C vacancy near the interface of SiO2 on 4H-SiC(11-20), 0.8 Å into the 4H-SiC from interface 2, at a site bonded to 1 O + 3 Si by r²SCAN (remark: one site in one model; shallow levels aren't counted; the defect moves or rebonds away from this site; includes a wider rearrangement of the stack; a charge may be bound only by the small cell) → trap charge state in equilibrium with E$_F$ at E$_v$ of 4H-SiC 2 e, equilibrium charge state at E$_F$ = E$_C$ in 4H-SiC -3 e